DFT results

B3LYP-D4/C-PCM with 12 explicit outer waters gives aqueous-phase [RuO$_{2}$(C$_{4}$H$_{4}$O$_{6}$)(H$_{2}$O)] (trigonal bipyramidal, triplet, ligand bound by 1 alcohol O and 1 carboxyl O, protonated at alcohol O and carboxyl O; ligand, in any protonation state: L-tartrate) a mean bond length from Ru to the ligand's alcohol O of 1.874 Å, a Ru–O(ligand carboxyl) bond distance (mean) of 2.024 Å, an average Ru–O(oxo) bond length of 1.711 Å, an average Ru–OH₂ bond length of 2.064 Å, a hydrogen-bond number N$_{HB}$ (donor: solute, acceptor: outer waters) of 4 and a number of HOH···solute hydrogen bonds from the outer waters of 3.